Calculated properties

Task: estimate the transition-state theory on rev-vdW-DF2//r²SCAN+rVV10 (no better than guessing on published processes) result for the initial uptake of (2,4-dimethylpentadienyl)(ethylcyclopentadienyl)ruthenium after the inhibitor bis(dimethylamino)dimethylsilane (100 Pa; a layer with a one-molecule gap in each cell wherever it stays) on uncovered TiN(100) compared with amorphous SiO2 having an OH density of 4.1 nm⁻² (precursor at 10 Pa) (remark: this method missed its lab check on sticking probabilities; first steps on ideal surfaces, not a film's selectivity; one patch of a glass that a learned potential made; the limits are for a further step that takes 1 s or no time; the slab has a lower form; this approach missed its lab check on selectivity; uptake on SiO2 is rough; uptake on TiN(100) is rough).
Answer: lower bound of log10 of the TiN(100)-to-SiO2 uptake-rate ratio at 150 °C 3.3, lower bound of log10 of the TiN(100)-to-SiO2 uptake-rate ratio at 250 °C 0.0, upper limit of log10 of the uptake rate on TiN(100) over that on SiO2 at 150 °C 6.6 and upper limit of log10 of the uptake rate on TiN(100) over that on SiO2 at 250 °C 4.1